Relaxed structures from a DFT study of these cases:
- a Si vacancy with added H near the interface of amorphous SiO2 on amorphous InGaZnO4
- a Si vacancy near the interface of amorphous SiO2 on amorphous InGaZnO4

They can include metastable forms and reference structures, such as a clean host or a free molecule. Learned potentials proposed many of the starting structures, and made any amorphous part.

A periodic cell (Ga20HIn20O150Si34Zn20, charge -1), relaxed in r2SCAN:
245
Lattice="11 0 0 0 11 0 0 0 26.3236" pbc="T T T"
O 4.791 10.299 0.008
Si 9.312 10.067 0.062
O 7.623 9.957 0.169
O 9.763 0.546 0.34
O 6.74 1.885 0.406
O 4.653 3.74 0.544
O 1.575 7.502 0.511
Zn 8.862 2.132 0.638
Zn 0.484 5.803 0.563
Ga 6.291 0.153 0.737
O 2.19 2.537 0.708
O 2.148 10.463 0.811
In 5.418 5.77 0.914
O 9.581 6.046 0.963
O 6.678 7.424 1.119
O 10.017 9.045 1.13
In 8.661 7.571 1.897
Ga 0.941 8.739 1.912
Zn 2.996 3.91 1.999
O 9.016 3.329 2.115
In 1.933 1.045 2.19
O 1.083 4.78 2.172
O 6.066 10.786 2.495
O 4.304 5.434 2.667
Ga 10.67 3.68 2.81
O 2.728 8.492 2.841
Zn 4.646 9.402 2.774
O 5.957 2.894 3.115
O 10.945 7.519 3.069
O 0.733 10.262 3.14
O 0.381 2.036 3.172
O 3.545 10.96 3.347
O 3.112 2.529 3.405
Zn 7.838 2.634 3.459
O 8.143 8.579 3.621
Ga 5.567 4.553 3.805
Zn 3.682 7.019 3.756
Zn 7.491 10.36 3.834
O 7.017 5.688 3.892
Zn 0.798 5.953 3.904
In 5.074 1.245 4.036
O 8.54 0.955 4.141
Ga 2.257 9.905 4.156
O 5.138 8.252 4.323
O 10.325 4.623 4.412
In 10.62 0.701 4.588
In 9.944 8.264 4.763
O 2.404 6.222 4.942
Zn 6.862 7.463 4.867
Ga 2.559 2.227 5.165
O 6.269 10.931 5.283
O 1.694 0.588 5.378
O 4.762 4.64 5.449
In 8.388 4.988 5.409
O 7.309 3.214 5.463
O 2.596 9.1 5.72
O 10.032 10.045 5.703
O 8.605 7.005 5.826
O 4.236 1.871 5.896
O 1.791 3.666 5.997
Zn 5.143 9.394 6.017
O 0.205 7.186 6.081
O 10.131 1.952 6.226
Zn 10.877 3.749 6.23
In 7.949 1.316 6.316
Ga 3.107 4.981 6.282
Ga 1.941 7.578 6.486
Ga 5.575 3.554 6.773
O 6.274 8.024 7.006
O 9.546 4.851 7.245
In 2.089 10.587 7.295
O 3.136 6.486 7.397
Ga 9.991 6.729 7.45
O 6.186 1.941 7.523
Zn 9.864 10.066 7.626
O 4.262 10.168 7.564
O 6.598 4.914 7.656
Ga 4.626 0.977 7.765
O 3.893 3.973 7.789
O 7.895 10.72 7.883
Zn 5.417 6.53 8.075
Ga 7.487 8.853 8.133
O 9.251 8.274 8.201
O 1.627 8.7 8.197
O 2.852 1.329 8.278
Zn 10.525 1.831 8.28
O 8.627 2.254 8.343
O 0.313 0.069 8.353
Ga 2.57 3.077 8.713
Ga 7.917 4 8.694
O 0.366 6.279 8.706
O 0.718 3.361 8.803
Ga 7.169 1.153 9.276
In 2.284 7.033 9.378
O 4.455 7.58 9.455
O 5.313 0.624 9.561
Ga 10.722 4.796 9.558
Zn 0.636 9.489 9.779
O 6.89 2.997 9.935
O 8.884 5.073 9.852
O 6.908 8.871 9.884
In 4.891 9.583 9.856
O 3.367 3.081 10.452
Zn 5.258 3.736 10.619
O 6.104 5.556 10.652
O 3.158 5.713 10.699
O 10.268 10.295 10.776
O 7.706 0.466 10.955
O 1.407 8.156 11.051
O 3.3 10.245 11.082
Ga 4.699 6.607 11.173
O 9.82 2.408 11.28
O 0.396 5.027 11.258
In 8.38 9.498 11.301
In 3.407 1.227 11.392
Ga 7.841 5.91 11.393
Zn 2.2 4.288 11.55
O 9.044 7.395 11.567
Ga 10.654 0.84 11.767
In 7.797 2.395 11.864
O 1.369 1.516 12.025
O 5.68 2.401 12.139
O 4.694 8.179 12.119
In 0.131 6.98 12.269
Zn 10.218 3.948 12.46
O 8.12 4.431 12.549
In 2.741 8.945 12.726
O 6.905 6.762 12.983
O 4.279 5.67 13.214
O 9.941 0.009 13.297
O 3.618 1.981 13.38
O 7.285 9.348 13.424
O 2.076 4.303 13.494
O 2.039 7 13.476
H 4.753 4.843 13.57
Si 5.198 2.291 13.714
O 10.419 5.534 13.664
Ga 5.747 8.169 13.684
O 10.384 8.402 13.688
Zn 8.546 7.784 13.773
O 1.402 10.126 13.793
O 8.165 1.889 13.984
O 10.687 2.746 14.028
Si 2.796 5.672 13.985
In 1.688 2.219 14.055
Si 10.839 9.906 14.086
Zn 7.311 0.107 14.194
O 5.51 3.769 14.357
In 7.033 5.165 14.374
O 4.227 9.201 14.448
O 5.703 1.013 14.491
Si 9.358 2.481 14.886
Si 9.798 5.419 15.13
O 8.572 6.463 15.251
O 5.78 6.902 15.274
O 8.903 4.01 15.357
O 3.09 5.619 15.572
O 10.358 10.075 15.66
Si 4.012 9.675 15.992
O 1.932 2.144 16.056
O 9.689 1.593 16.202
O 10.998 5.459 16.189
O 2.775 10.659 16.285
O 7.856 10.813 16.407
O 6.306 7.444 16.541
O 5.383 10.324 16.531
Si 9.48 0.032 16.594
O 4.368 3.72 16.967
Si 3.455 5.049 17.028
O 3.838 8.389 16.973
Si 2.393 1.028 17.084
Si 6.494 0.174 17.267
O 6.211 1.768 17.315
Si 5.035 7.517 17.613
Si 0.522 5.382 17.692
O 2.031 4.796 17.783
Si 4.887 2.515 17.9
O 4.367 6.077 17.899
O 3.691 1.441 17.995
O 9.838 10.736 18.136
O 1.232 0.762 18.186
O 0.522 6.903 18.264
O 10.498 4.484 18.562
O 6.59 10.659 18.808
O 5.764 8.141 18.946
Si 10.876 0.619 19.017
O 10.069 1.993 19.294
O 5.309 3.087 19.36
O 2.58 8.017 19.55
Si 1.133 7.302 19.689
Si 10.306 3.488 19.811
Si 5.879 9.566 19.76
O 4.332 9.895 20.157
O 0.212 10.945 20.438
O 3.107 3.938 20.485
O 0.159 8.323 20.475
O 1.324 5.959 20.555
O 0.637 3.445 20.715
Si 4.697 3.807 20.654
O 9.071 4.003 20.741
O 5.254 5.321 20.822
Si 3.337 8.782 20.765
Si 1.752 4.517 21.111
O 6.647 9.587 21.183
Si 0.607 9.652 21.3
O 4.106 7.65 21.649
O 2.197 9.547 21.622
O 5.009 2.953 21.987
Si 5.024 6.373 22.029
Si 8.815 3.874 22.331
O 6.499 6.878 22.398
O 7.56 2.913 22.605
O 1.882 4.707 22.703
O 10.859 9.72 22.71
Si 6.741 10.246 22.684
O 6.063 0.722 22.768
O 8.928 7.94 22.81
O 8.336 10.5 22.934
Si 6.104 2.315 22.984
O 10.176 3.365 23.026
O 8.521 5.323 23.053
Si 7.859 6.813 23.224
O 4.348 5.553 23.278
Si 9.432 9.397 23.354
O 6.123 9.279 23.798
Si 2.908 5.065 23.884
O 5.729 2.738 24.507
Si 10.598 3.41 24.597
O 2.37 6.364 24.705
O 0.776 2.329 24.812
O 2.991 3.704 24.767
O 7.594 6.898 24.825
O 9.639 9.394 24.944
O 3.029 0.931 25.113
O 2.851 9.095 25.07
O 10.938 4.908 25.164
Si 2.282 2.375 25.425
O 9.169 3.145 25.35
In 8.72 5.232 25.649
In 6.204 8.436 25.638
Si 2.773 7.585 25.703
Si 3.186 10.486 25.89
Si 5.94 3.171 26.06
O 6.856 4.528 26.202
O 4.324 7.268 26.168

A periodic cell (Ga20HIn20O150Si34Zn20, charge -1), relaxed in r2SCAN:
245
Lattice="11 0 0 0 11 0 0 0 26.3236" pbc="T T T"
O 4.815 10.303 -0.001
Si 9.315 10.061 0.087
O 7.627 9.948 0.193
O 9.77 0.539 0.361
O 6.752 1.876 0.41
O 4.668 3.728 0.54
O 1.583 7.489 0.526
Zn 8.88 2.135 0.644
Zn 0.488 5.777 0.579
O 2.193 2.536 0.718
Ga 6.303 0.149 0.765
O 2.188 10.468 0.839
In 5.418 5.766 0.904
O 9.584 6.037 0.947
O 6.664 7.43 1.129
O 10.025 9.033 1.149
In 8.663 7.553 1.884
Ga 0.962 8.702 1.947
Zn 2.998 3.899 2.016
O 9.036 3.302 2.14
In 1.973 1.037 2.22
O 1.085 4.759 2.191
O 6.103 10.733 2.519
O 4.328 5.406 2.671
Ga 10.684 3.645 2.849
Zn 4.695 9.343 2.824
O 2.784 8.453 2.859
O 5.989 2.825 3.121
O 10.975 7.493 3.103
O 0.403 2 3.199
O 0.778 10.225 3.164
O 3.131 2.515 3.424
O 3.599 10.927 3.377
Zn 7.882 2.582 3.494
O 8.166 8.511 3.634
Ga 5.579 4.488 3.79
Zn 3.7 6.971 3.805
Zn 7.546 10.3 3.843
O 7.053 5.588 3.928
Zn 0.812 5.919 3.939
O 8.593 0.884 4.143
In 5.153 1.171 4.071
Ga 2.308 9.864 4.171
O 5.181 8.185 4.387
O 10.341 4.587 4.452
In 10.667 0.639 4.612
Zn 6.899 7.369 4.846
In 9.949 8.211 4.804
O 2.424 6.16 4.976
Ga 2.631 2.197 5.192
O 6.344 10.838 5.328
O 1.757 0.557 5.383
O 4.798 4.578 5.444
O 7.342 3.07 5.473
In 8.34 4.91 5.538
O 2.605 9.035 5.731
O 10.028 9.999 5.762
O 4.329 1.855 5.907
O 8.603 6.95 5.861
O 1.874 3.593 6.121
O 0.212 7.159 6.129
Zn 5.24 9.279 6.107
O 10.173 1.911 6.228
Zn 10.932 3.712 6.204
In 8.003 1.184 6.35
Ga 3.181 4.961 6.324
Ga 1.948 7.539 6.558
Ga 5.623 3.435 6.734
O 6.291 7.921 7.195
O 9.623 4.788 7.28
In 2.15 10.527 7.28
O 6.762 4.779 7.537
O 3.079 6.412 7.469
Ga 10.023 6.674 7.501
O 6.241 1.834 7.583
O 4.314 10.12 7.585
Zn 9.966 9.931 7.715
Ga 4.675 0.91 7.829
O 4.013 3.936 7.826
O 7.939 10.645 7.993
O 2.896 1.296 8.231
Zn 10.592 1.764 8.237
O 1.687 8.673 8.238
O 0.389 0.023 8.347
O 9.258 8.193 8.286
Ga 7.503 8.803 8.251
O 8.695 2.156 8.379
Zn 5.637 6.398 8.38
Ga 2.596 3.047 8.627
Ga 7.984 3.882 8.667
O 0.749 3.293 8.83
O 0.39 6.241 8.762
Ga 7.207 1.104 9.331
In 2.311 7.012 9.441
Ga 10.781 4.734 9.571
O 4.454 7.598 9.565
O 5.304 0.567 9.669
O 8.928 4.982 9.847
O 6.91 2.956 9.932
In 4.831 9.562 9.947
Zn 1.011 9.715 9.938
O 6.955 8.854 10.041
O 6.078 5.573 10.255
O 3.347 3.033 10.386
Zn 5.223 3.751 10.481
O 3.236 5.71 10.755
O 2.921 10.264 10.842
O 10.427 10.386 10.792
O 7.765 0.491 11.027
O 1.341 8.093 11.104
Ga 7.84 5.842 11.184
O 0.446 4.958 11.284
Ga 4.775 6.631 11.309
In 8.572 9.556 11.255
In 3.31 1.202 11.355
O 9.748 2.442 11.422
Zn 2.265 4.253 11.495
O 9.059 7.33 11.627
H 6.75 7.824 11.652
Ga 10.62 0.88 11.877
In 7.707 2.471 11.928
O 1.32 1.6 12.087
O 5.571 2.547 12.109
O 4.56 8.467 12.105
O 6.593 7.05 12.227
In 0.141 6.871 12.334
Zn 10.427 3.828 12.545
O 7.706 4.56 12.524
In 2.572 8.956 12.705
O 4.527 5.771 13.124
O 9.72 10.818 13.27
O 3.635 1.637 13.42
O 2.319 4.261 13.434
O 2.12 6.923 13.434
O 7.291 9.265 13.445
Si 5.212 2.101 13.659
O 10.346 5.402 13.678
Zn 8.46 7.704 13.652
Ga 5.55 8.635 13.706
O 10.343 8.262 13.786
O 1.23 10.131 13.768
Si 3.051 5.659 13.864
Zn 7.655 0.099 14.038
O 5.885 0.702 14.01
O 8.257 1.969 14.014
In 1.816 2.271 14.126
O 10.782 2.633 14.115
In 6.394 5.152 14.11
Si 10.705 9.799 14.13
O 3.998 9.415 14.462
O 5.495 3.379 14.61
O 8.175 6.245 14.877
Si 9.43 2.483 14.984
O 5.648 7.164 15.022
Si 9.552 5.396 15.084
O 9.01 3.94 15.546
O 3.304 5.629 15.457
O 10.239 10.007 15.692
Si 3.876 9.852 16.021
O 1.967 2.323 16.14
O 10.605 5.873 16.221
O 9.734 1.532 16.259
O 6.197 7.605 16.329
O 2.627 10.801 16.349
O 5.276 10.52 16.453
O 7.813 10.846 16.457
Si 9.437 0.001 16.664
Si 3.402 5.166 16.983
O 3.77 8.546 16.975
O 4.26 3.817 17.116
Si 6.433 0.273 17.238
Si 2.343 1.181 17.175
O 6.16 1.869 17.268
Si 4.996 7.641 17.509
O 1.881 5.061 17.552
Si 0.339 5.58 17.614
O 4.321 6.217 17.829
Si 4.862 2.589 17.944
O 3.677 1.497 18.067
O 9.844 10.73 18.198
O 1.172 0.941 18.261
O 0.367 7.026 18.348
O 10.467 4.526 18.493
O 5.791 8.233 18.818
O 6.496 10.764 18.781
Si 10.821 0.69 19.076
O 9.971 2.045 19.329
O 5.349 3.103 19.405
O 2.521 8.053 19.573
Si 1.068 7.356 19.744
Si 5.855 9.617 19.717
Si 10.28 3.56 19.77
O 4.307 9.897 20.129
O 3.105 3.991 20.432
O 0.195 0.009 20.485
O 0.632 3.482 20.648
O 1.29 5.992 20.566
O 0.134 8.377 20.574
Si 4.692 3.842 20.666
O 9.087 4.114 20.738
O 5.248 5.357 20.828
Si 3.311 8.808 20.772
Si 1.744 4.543 21.083
O 6.634 9.619 21.138
Si 0.604 9.721 21.354
O 4.098 7.678 21.646
O 2.201 9.605 21.642
O 4.974 2.997 22.014
Si 5.018 6.405 22.037
Si 8.818 3.916 22.32
O 6.499 6.903 22.402
O 7.548 2.959 22.555
O 6.07 0.751 22.723
O 1.898 4.696 22.679
Si 6.737 10.268 22.652
O 8.936 7.962 22.818
O 10.867 9.787 22.77
O 8.332 10.514 22.91
Si 6.104 2.343 22.966
O 10.171 3.38 23.014
O 8.521 5.347 23.085
Si 7.857 6.844 23.235
O 4.341 5.583 23.283
Si 9.427 9.424 23.369
O 6.127 9.306 23.778
Si 2.901 5.074 23.878
O 5.761 2.739 24.503
Si 10.601 3.406 24.587
O 2.354 6.375 24.694
O 0.784 2.331 24.804
O 2.988 3.718 24.772
O 7.585 6.924 24.834
O 9.613 9.399 24.959
O 3.039 0.938 25.122
O 2.852 9.101 25.086
O 10.945 4.902 25.161
O 9.175 3.136 25.343
Si 2.287 2.381 25.433
In 8.725 5.233 25.625
In 6.197 8.457 25.634
Si 2.771 7.584 25.705
Si 3.203 10.492 25.902
Si 5.96 3.164 26.061
O 6.871 4.525 26.205
O 4.326 7.26 26.151

A periodic cell (Ga20HIn20O150Si34Zn20, charge -3), relaxed in r2SCAN:
245
Lattice="11 0 0 0 11 0 0 0 26.3236" pbc="T T T"
O 4.383 7.347 0.017
Si 9.373 10.134 0.039
O 9.859 0.617 0.223
O 7.698 10.048 0.172
O 6.776 1.93 0.433
Zn 0.53 5.806 0.507
Zn 8.9 2.159 0.615
O 4.692 3.807 0.599
O 1.592 7.531 0.56
Ga 6.321 0.193 0.736
O 2.164 2.571 0.657
O 2.326 10.557 0.847
O 9.652 6.112 0.873
O 6.819 7.514 1.042
O 10.104 9.141 1.122
In 5.576 5.822 1.194
In 8.788 7.637 1.822
Zn 2.829 3.969 1.935
Ga 0.89 8.722 1.993
O 8.947 3.375 2.074
In 1.895 1.094 2.194
O 0.947 4.795 2.166
O 5.986 10.718 2.458
O 3.982 5.424 2.635
Ga 10.574 3.676 2.847
Zn 4.507 9.4 2.753
O 2.638 8.517 2.888
O 0.253 2.003 3.106
O 5.816 2.77 3.084
O 6.597 5.57 3.146
O 10.84 7.543 3.145
O 0.705 10.315 3.104
O 2.94 2.612 3.402
Zn 7.745 2.72 3.408
O 3.498 10.978 3.436
O 8.109 8.62 3.48
Ga 5.249 4.409 3.678
Zn 7.505 10.377 3.744
Zn 3.491 6.985 3.78
Zn 0.661 5.926 3.939
O 8.484 0.989 4.054
In 5.117 1.117 4.08
Zn 6.712 7.251 4.185
Ga 2.162 9.958 4.209
O 5.032 8.191 4.266
O 10.282 4.555 4.484
In 10.54 0.683 4.572
In 9.71 8.16 4.881
O 2.26 6.169 5.01
Ga 2.549 2.215 5.169
O 7.236 3.149 5.346
O 6.333 10.829 5.286
O 1.625 0.609 5.375
O 4.756 4.714 5.419
O 8.178 6.829 5.358
O 2.297 9.039 5.725
O 9.901 10.017 5.693
O 4.282 1.976 5.801
In 8.226 4.884 5.776
Zn 5.276 9.218 6.026
O 10.012 1.94 6.222
O 1.837 3.571 6.242
O 0.014 7.158 6.208
In 7.891 1.231 6.3
Zn 10.866 3.735 6.281
Ga 3.122 5.011 6.33
Ga 1.774 7.54 6.59
Ga 5.503 3.445 6.681
O 6.252 7.975 7.208
O 9.633 4.922 7.287
O 4.205 10.153 7.324
In 2.056 10.508 7.312
O 6.16 1.865 7.491
O 6.746 4.712 7.5
O 2.905 6.415 7.491
Zn 9.917 9.945 7.663
Ga 4.641 0.866 7.778
O 3.971 3.956 7.82
Ga 10.12 6.658 7.771
O 7.926 10.692 7.923
O 2.855 1.308 8.071
O 9.164 8.185 8.114
Ga 7.437 8.886 8.248
Zn 10.393 1.734 8.252
Zn 5.689 6.509 8.346
O 1.56 8.654 8.303
O 0.287 0.045 8.364
O 8.535 2.219 8.449
Ga 2.381 3.038 8.411
O 0.514 3.299 8.692
Ga 7.714 3.869 8.891
O 0.382 6.179 9.008
Ga 7.191 1.044 9.357
O 5.336 0.491 9.533
In 2.311 7.006 9.514
O 4.393 7.653 9.515
Ga 10.712 4.62 9.76
O 8.864 4.929 9.883
O 6.119 5.563 10.022
O 6.913 8.931 9.997
O 6.644 2.87 10.065
In 4.815 9.583 10.108
Zn 1.017 9.713 10.083
O 2.881 3.059 10.18
Zn 4.862 3.902 10.213
O 3.38 5.613 10.714
O 2.878 10.381 10.785
O 10.411 10.316 10.932
O 7.901 0.47 10.977
Ga 7.792 5.944 11.195
Ga 4.848 6.684 11.183
O 1.419 8.043 11.223
In 3.146 1.336 11.356
O 0.415 4.937 11.449
O 9.091 7.319 11.399
In 8.484 9.415 11.382
O 9.69 2.52 11.535
Zn 2.307 4.294 11.634
Ga 10.535 0.911 11.884
In 7.629 2.432 11.984
O 4.567 2.983 11.953
O 4.537 8.539 12.019
O 6.446 6.911 12.13
O 1.236 1.63 12.21
In 10.985 6.945 12.385
O 7.64 4.516 12.466
Zn 10.297 3.921 12.735
In 2.642 8.828 12.886
O 6.145 1.247 12.999
O 4.311 5.991 13.256
O 9.829 0.06 13.423
Si 4.974 2.313 13.393
Ga 5.803 8.285 13.441
O 7.376 9.401 13.357
O 3.637 1.393 13.65
O 2.297 4.251 13.613
O 1.906 6.912 13.672
O 10.154 8.452 13.709
O 10.03 5.593 13.766
O 1.3 10.078 13.8
Zn 7.579 0.233 13.931
In 6.224 5.257 13.867
Si 2.929 5.699 14.067
Si 10.743 9.904 14.134
In 1.772 2.198 14.21
O 8.229 2.023 14.27
O 10.775 2.83 14.312
O 5.424 3.443 14.436
Zn 8.408 7.875 14.495
O 4.261 9.05 14.496
O 6.582 7.138 14.695
Si 9.414 2.616 15.172
Si 9.786 5.5 15.376
O 8.972 4.104 15.685
O 3.332 5.683 15.659
O 10.423 10.091 15.738
O 9.008 6.763 15.951
Si 4.384 9.601 16.007
O 5.545 10.756 16.036
O 0.252 5.341 16.098
O 1.978 1.748 16.161
O 9.791 1.633 16.42
O 7.995 10.789 16.508
O 3.046 10.289 16.617
Si 9.594 0.059 16.707
H 7.599 6.632 16.88
O 4.948 8.442 16.978
O 4.5 3.787 17.118
Si 3.591 5.121 17.144
Si 6.58 0.238 17.175
Si 2.596 0.75 17.215
O 6.394 1.838 17.368
O 6.802 6.404 17.419
Si 0.65 5.381 17.637
O 2.146 4.786 17.82
Si 5.558 7.266 17.904
O 3.905 1.371 17.981
Si 5.03 2.524 17.951
O 4.334 6.203 18.094
O 0.628 6.921 18.183
O 10.011 10.712 18.229
O 1.512 0.517 18.413
O 10.602 4.537 18.543
O 6.446 10.537 18.628
Si 0.068 0.577 19.103
O 10.359 2.016 19.252
O 5.967 8.021 19.32
O 5.388 3.001 19.465
O 2.625 8.145 19.457
Si 1.211 7.368 19.604
Si 10.427 3.522 19.774
Si 5.953 9.567 19.819
O 4.414 9.894 20.232
O 0.217 8.361 20.416
O 3.172 3.966 20.512
O 1.47 6.059 20.505
O 9.111 3.924 20.649
O 0.235 10.979 20.591
Si 4.752 3.772 20.713
Si 3.384 8.775 20.743
O 0.692 3.587 20.766
O 5.359 5.266 20.87
Si 1.842 4.628 21.118
O 6.79 9.834 21.172
Si 0.668 9.628 21.337
O 4.082 7.577 21.597
O 2.257 9.513 21.64
Si 5.079 6.376 22.012
O 4.989 2.932 22.07
Si 8.841 3.904 22.242
O 6.527 6.976 22.327
O 7.561 2.99 22.564
O 1.973 4.865 22.705
Si 6.863 10.34 22.726
O 8.95 7.995 22.763
O 10.957 9.632 22.768
O 6.156 0.783 22.927
O 8.565 5.387 22.871
O 10.18 3.396 22.978
O 8.463 10.576 22.978
Si 6.143 2.384 23.056
Si 7.891 6.848 23.145
O 4.446 5.599 23.311
Si 9.496 9.402 23.372
O 6.258 9.29 23.768
Si 3 5.122 23.917
Si 10.621 3.451 24.542
O 5.802 2.859 24.559
O 0.809 2.374 24.729
O 3.043 3.72 24.734
O 7.623 6.876 24.742
O 2.491 6.381 24.81
O 9.668 9.355 24.963
O 3.049 0.965 25.056
O 10.976 4.948 25.094
O 2.9 9.114 25.117
O 9.203 3.188 25.318
Si 2.301 2.404 25.378
In 8.729 5.261 25.628
In 6.247 8.46 25.621
Si 2.85 7.621 25.813
Si 3.266 10.541 25.867
Si 5.978 3.253 26.131
O 4.891 10.369 26.197
O 6.913 4.584 26.291

A periodic cell (Ga20HIn20O150Si34Zn20, charge -3), relaxed in r2SCAN:
245
Lattice="11 0 0 0 11 0 0 0 26.3236" pbc="T T T"
O 6.952 4.598 0.001
O 4.417 7.351 0.021
Si 9.387 10.155 0.038
O 9.875 0.639 0.202
O 7.713 10.066 0.184
O 6.774 1.936 0.384
Zn 0.565 5.814 0.473
Zn 8.905 2.176 0.579
O 2.166 2.567 0.611
O 4.707 3.828 0.559
O 1.623 7.541 0.556
Ga 6.329 0.208 0.749
O 9.693 6.127 0.848
O 2.322 10.551 0.822
O 6.853 7.512 1.046
O 10.128 9.165 1.114
In 5.603 5.823 1.206
In 8.834 7.647 1.802
Zn 2.849 3.971 1.881
O 8.951 3.397 2.03
Ga 0.927 8.738 1.98
O 0.97 4.796 2.122
In 1.899 1.101 2.159
O 6.03 10.704 2.47
O 3.997 5.413 2.628
Ga 10.584 3.682 2.8
Zn 4.549 9.393 2.764
O 2.68 8.523 2.887
O 0.252 2.007 3.066
O 5.819 2.743 3.081
O 6.606 5.526 3.147
O 10.872 7.549 3.125
O 0.739 10.335 3.064
O 2.934 2.624 3.34
Zn 7.76 2.748 3.388
O 3.537 10.983 3.427
O 8.134 8.582 3.474
Ga 5.241 4.376 3.682
Zn 7.587 10.363 3.728
Zn 3.514 6.975 3.768
Zn 0.687 5.913 3.895
O 8.505 1.01 3.987
In 5.174 1.076 4.108
Zn 6.745 7.213 4.143
Ga 2.192 9.98 4.187
O 5.067 8.163 4.265
O 10.3 4.561 4.43
In 10.541 0.675 4.526
In 9.736 8.114 4.876
O 2.271 6.166 4.995
Ga 2.546 2.232 5.102
O 1.615 0.639 5.331
O 7.247 3.131 5.341
O 6.429 10.802 5.293
O 4.761 4.705 5.428
O 8.167 6.815 5.386
O 9.808 10.014 5.622
O 1.953 9.044 5.669
O 4.269 1.997 5.751
In 8.162 4.878 5.845
Zn 5.421 9.143 6.033
O 10.008 1.906 6.209
O 1.819 3.564 6.187
Zn 10.853 3.712 6.181
O 0.004 7.079 6.2
In 7.893 1.21 6.302
Ga 3.111 4.982 6.329
Ga 1.769 7.489 6.546
Ga 5.453 3.389 6.681
O 4.112 10.175 6.955
O 9.649 4.852 7.277
O 6.266 7.941 7.336
In 2.009 10.494 7.252
O 6.127 1.814 7.456
O 2.964 6.435 7.452
O 6.71 4.631 7.555
Zn 9.848 9.921 7.57
Ga 4.661 0.729 7.72
O 3.92 3.914 7.814
Ga 10.132 6.593 7.764
O 7.926 10.586 7.968
O 2.892 1.211 8.118
O 9.21 8.13 8.129
Zn 10.404 1.7 8.224
O 1.586 8.622 8.298
O 0.243 10.97 8.328
O 8.519 2.091 8.45
Zn 5.667 6.437 8.422
Ga 7.484 8.786 8.4
Ga 2.406 2.944 8.45
O 0.548 3.211 8.724
Ga 7.666 3.715 8.92
O 0.419 6.106 8.973
O 5.423 0.222 9.379
Ga 7.239 0.854 9.388
In 2.361 6.976 9.487
O 4.442 7.595 9.603
Ga 10.694 4.566 9.708
O 8.836 4.806 9.847
Zn 0.743 9.49 9.913
O 6.621 2.693 10.088
O 6.091 5.433 10.104
O 2.918 2.951 10.225
O 7.014 8.77 10.167
Zn 4.853 3.781 10.269
In 4.967 9.469 10.343
O 3.331 5.515 10.648
O 10.379 10.253 10.96
O 7.804 0.27 11.073
O 1.398 8.022 11.149
O 3.098 10.291 11.08
Ga 7.817 5.838 11.193
Ga 4.835 6.527 11.269
O 9.146 7.163 11.291
O 0.316 4.851 11.435
In 3.141 1.274 11.462
O 9.615 2.38 11.496
Zn 2.195 4.244 11.563
In 8.57 9.229 11.645
Ga 10.53 0.843 11.911
In 7.573 2.222 12.018
O 4.643 2.83 11.999
O 4.551 8.321 12.129
O 1.218 1.572 12.239
O 6.519 6.756 12.23
In 0.002 6.888 12.354
O 7.781 4.354 12.475
Zn 10.032 3.903 12.645
In 2.605 8.909 12.806
O 6.099 1.077 13.122
O 4.319 5.776 13.086
O 9.767 0.032 13.45
Si 4.966 2.2 13.477
O 2.247 4.233 13.547
O 10.073 8.451 13.462
O 1.958 6.897 13.559
Ga 5.716 8.141 13.578
O 7.3 9.24 13.726
O 3.582 1.377 13.762
In 6.251 5.111 13.785
O 10.074 5.562 13.801
Si 2.944 5.659 13.948
O 1.232 10.024 13.864
Zn 7.488 0.142 14.145
Si 10.661 9.812 14.092
In 1.716 2.256 14.215
O 10.7 2.825 14.212
O 8.17 1.975 14.365
O 5.464 3.348 14.471
O 4.205 9.125 14.513
O 6.239 6.878 14.843
Si 9.43 2.535 15.17
Zn 7.774 8.017 15.319
Si 9.955 5.361 15.372
O 3.418 5.703 15.51
O 10.246 9.876 15.702
O 9.097 4.036 15.79
O 9.144 6.673 15.989
Si 4.242 9.799 15.978
O 0.41 5.342 16.102
O 5.532 10.821 16.051
O 1.963 2.14 16.22
O 9.923 1.505 16.34
O 2.923 10.632 16.408
O 7.97 10.839 16.552
Si 9.592 10.964 16.688
H 8.75 6.645 16.877
O 4.59 3.858 17.044
Si 3.853 5.289 16.996
O 7.139 7.949 17.141
O 4.534 8.717 17.139
Si 6.552 0.288 17.215
Si 2.553 1.023 17.175
O 6.415 1.895 17.372
Si 0.859 5.433 17.638
O 4.92 6.277 17.703
Si 5.684 7.724 17.737
O 2.44 5.158 17.828
Si 5.065 2.618 17.927
O 3.895 1.51 17.976
O 0.57 6.939 18.214
O 10.062 10.664 18.203
O 1.484 0.699 18.36
O 10.895 4.44 18.492
O 6.377 10.65 18.688
Si 0.057 0.608 19.071
O 10.272 2.008 19.26
O 5.874 8.126 19.344
O 5.426 3.112 19.432
O 2.611 8.078 19.513
Si 1.163 7.362 19.648
Si 10.529 3.508 19.754
Si 5.895 9.657 19.869
O 4.351 9.951 20.293
O 0.183 8.38 20.438
O 3.209 4.075 20.488
O 1.34 6.021 20.528
O 0.286 10.998 20.542
O 9.229 4.048 20.584
Si 4.785 3.853 20.694
O 0.78 3.482 20.77
Si 3.367 8.776 20.773
O 5.405 5.337 20.867
Si 1.846 4.621 21.129
O 6.751 9.909 21.21
Si 0.655 9.657 21.336
O 4.075 7.604 21.647
O 2.228 9.495 21.667
O 5.012 2.983 22.033
Si 5.096 6.417 22.029
Si 8.881 3.973 22.169
O 7.592 3.045 22.436
O 6.529 7.044 22.356
O 1.99 4.873 22.709
O 8.581 5.442 22.808
O 8.952 8.051 22.75
O 10.934 9.721 22.757
Si 6.851 10.403 22.763
O 10.196 3.444 22.932
O 6.17 0.859 22.955
Si 6.188 2.461 23.011
O 8.452 10.632 23.002
Si 7.912 6.89 23.137
O 4.47 5.602 23.308
Si 9.487 9.455 23.375
O 6.252 9.352 23.807
Si 3.031 5.114 23.916
O 5.888 2.981 24.506
Si 10.632 3.465 24.499
O 0.82 2.383 24.672
O 3.076 3.695 24.697
O 7.661 6.89 24.736
O 2.525 6.358 24.832
O 3.056 0.949 25.027
O 9.671 9.372 24.962
O 10.991 4.954 25.066
O 2.935 9.103 25.104
Si 2.308 2.391 25.336
O 9.21 3.196 25.266
In 8.753 5.267 25.622
In 6.273 8.473 25.637
Si 2.885 7.618 25.814
Si 3.28 10.535 25.855
Si 6.005 3.285 26.105
O 4.897 10.379 26.22
